* sinoite (disilicon dinitride oxide), vacancy on the Si sublattice (VSi), net spin 0 μB at charge 0 and 1 μB at charge -1, in a metastable form at charge 0: DFT (r2SCAN) (remark: a lower electronic state was found; one charge is never the lowest (negative U); such values missed their lab check) FWHM at 0 K of the luminescence from electron capture by a centre of charge 0 0.43 eV
* overlayer of CHC on Si-terminated C49-TiSi₂(021) (a < c < b setting), 1.36 nm² cell: optB88-vdW//rev-vdW-DF2 (remark: not checked against measurements; the surface itself rearranges) E_form per adsorbate (mean, 5.2 nm⁻², reference states CH₄(g), H₂(g)) 2.62 eV, E_form per adsorbate (mean, 7.4 nm⁻², reference states CH₄(g), H₂(g)) 2.80 eV, E_form per adsorbate (mean, 8.1 nm⁻², reference states CH₄(g), H₂(g)) 2.87 eV, E_form per adsorbate (mean, 8.8 nm⁻², reference states CH₄(g), H₂(g)) 2.93 eV, E_form per adsorbate (mean, 11.1 nm⁻², reference states CH₄(g), H₂(g)) 3.08 eV, E_form per adsorbate (mean, 14.7 nm⁻², reference states CH₄(g), H₂(g)) 3.48 eV
* m-phase HfO₂ (P21/c) with a cerium content of 9.38% of all cations, stress-free, one quasi-random Hf29Ce3O64 cell: hybrid DFT (HSE06) ⟨ε^S⟩, static relative permittivity 18.3, minimum principal value of the static relative permittivity tensor at fixed strain 15.7, intermediate principal static dielectric constant (strain-clamped) 18.6, maximum principal static dielectric constant, strain-clamped 20.5
* gas-phase dissociative ionization e⁻ + i-C3F7OCH3 → CH3OCFCF3 + CF3⁺ + 2 e⁻, parent molecule: heptafluoroisopropyl methyl ether: ωB97M-V//ωB97X-D3(BJ) thermochemical threshold at 0 K 12.74 eV
* amorphous indium gallium zinc oxide with an atomic ratio of In:Ga:Zn = 5:1:6, Zn atom (neighbours O at 1.96, 1.97, 1.97 and 2.14 Å; H at 1.73 Å; nearest metal Zn at 2.65 Å; 1.73 Å from the defect) at interstitial H (charge 0; as H on metal; nearest metals Zn at 1.7 Å, Zn at 1.7 Å, In at 3.0 Å, Ga at 3.3 Å and Zn at 3.7 Å): DFT (r2SCAN) (remark: a learned potential made the glass; the structure isn't a minimum in HSE06; the isotropic part lacks core polarization; this form is never the stable one in HSE06) zinc-67 isotropic hyperfine constant -44.4 MHz, ⁶⁷Zn hyperfine principal value (smallest in magnitude) -26.5 MHz, principal value of A(⁶⁷Zn) with the second-largest magnitude -44.8 MHz, principal value of A(⁶⁷Zn) with the largest magnitude -61.8 MHz
* amorphous In-Ga oxide (In:Ga = 3:1), O atom (bonded to 3 In and 1 Ga; 3.46 Å from the defect) at an O vacancy holding two H (charge 0; as two H on metals; the missing O was bonded to 2 In and 2 Ga; nearest metals Ga at 2.1 Å, In at 2.1 Å, Ga at 2.2 Å, In at 2.5 Å and Ga at 3.3 Å): DFT (r2SCAN) (remark: such values missed their lab check; a learned potential made the glass) ¹⁷O quadrupole coupling C_Q (eQV_zz/h) 1.09 MHz, electric field gradient asymmetry parameter 0.85
* single Ru adatom on the hcp Ru (10-11) surface, ideal cut, lowest-energy termination: RPBE + transition-state theory with r2SCAN vibrations (remark: the same calculation in r2SCAN missed its lab check) log10 of the defect diffusivity perpendicular to [010] in cm²/s at 300 °C -11.0, base-10 logarithm of the surface mass-transport diffusivity δD (cm³/s) perpendicular to [010] at 100 °C -32.1, base-10 logarithm of the surface mass-transport diffusivity δD (cm³/s) perpendicular to [010] at 300 °C -24.3, base-10 logarithm of the surface mass-transport diffusivity δD (cm³/s) perpendicular to [010] at 400 °C -22.2
* the gas-phase ligand exchange Ni(acac)2 + AlCl3 → Ni(acac)Cl + Al(acac)Cl2, acac: acetylacetonate: PBE0-D3(BJ)//ωB97X-D3(BJ) (remark: not checked against measurements; a ground state's spin is unsure) enthalpy change from reactants to products at 298 K -108.9 kJ/mol
* monoclinic hafnium dioxide, complex formed by Nb replacing Hf and C replacing O (NbHf–CO), charge +3, at a 3-fold site of O, C1 symmetry: PBEsol at r2SCAN's lattice (remark: the structure may be metastable in r2SCAN) mean C–O distance (defect C to 2 O neighbours) 1.487 Å
* wurtzite aluminium nitride (P6₃mc, #186), Cr at an interstitial site (Crᵢ), with the pure elements as reservoirs: r2SCAN with HSE06 band edges (remark: a lower state may be missing; an unsure finite-size correction; not checked against measurements) E_form (EF at midgap) 6.43 eV, q minimizing the formation energy E_f(q) at EF = Eg/2 above the VBM 2 e
* amorphous Ga-Zn-O with Ga:Zn = 5:1, O atom (bonded to 3 Ga at 1.83 to 1.95 Å), defect-free, quenched sample 2: DFT (r2SCAN) (remark: such values missed their lab check; a learned potential made the glass) ¹⁷O quadrupole coupling C_Q (eQV_zz/h) 4.41 MHz, electric field gradient asymmetry parameter 0.48
* interstitial C at the asymmetric 35.4° grain boundary (1 -4 1)/(-11 -4 5) (Σ27) in bcc W, site ranked 2 of 77 from the most stable by a learned potential, 0.78 solute atoms per nm²: LAK + Landauer transport (remark: the same calculation in r2SCAN missed its lab check on pure metals' clean boundaries) segregation-induced change in GB specific resistance 0.181 fΩ m², specific resistance 1.84 fΩ m², average electron reflection coefficient, incident from the (1 -4 1) grain 58.7 %, average electron reflection coefficient, incident from the (-11 -4 5) grain 57.1 %, area-normalised Landauer conductance, G/A 0.3153 ×10¹⁵ S/m²
* La2Zn5Sn (Cmcm), r2SCAN structure, axes a < c < b: LAK + Boltzmann transport with a constant mean free path (remark: not checked against measurements) orbital magnetoresistance with the field perpendicular to the current (three-axis average, field × mean free path = 100 T nm) 3.0 %, orbital magnetoresistance with the field perpendicular to the current (three-axis average, field × mean free path = 1000 T nm) 72 %, orbital LMR at B × MFP = 100 T nm (mean of three axes) 1.6 %, orbital LMR at B × MFP = 1000 T nm (mean of three axes) 31 %
* amorphous SiO₂ layer between (110)-oriented molybdenum electrodes with an additional 1.8 oxygen atoms per square nanometre, Mo atom (bonded to 2 O at 2.18 to 2.38 Å and 9 Mo at 2.59 to 3.23 Å; in the electrode's outer plane) in a stack: r2SCAN ΔSCF (remark: atoms' shifts narrowly missed their lab check; one small model of the interface; the stack has a lower, rebuilt form) Mo 3d5/2 XPS peak position in binding energy (EF = 0, calibrated to one measured peak) 228.37 eV, Mo 3d binding energy shift relative to the average peak position in the electrode interior 0.30 eV
* interstitial Al in organosilicate glass (SiCOH) with CH₂ making up a quarter of the inter-silicon bridges, mean over cells' lowest sites: PBEsol on r2SCAN geometries (remark: not checked against measurements; the glass is a bond-switching model) (+/3+) CTL above the VBM 0.17 eV, (0/+) CTL above the VBM 3.72 eV
* gas-phase dissociative ionization e⁻ + RuCp(SiH3)(CO) → RuCp(CO) + SiH3⁺ + 2 e⁻: ωB97M-V//ωB97X-D3(BJ) (remark: not checked against measurements) thermochemical threshold at 0 K 11.44 eV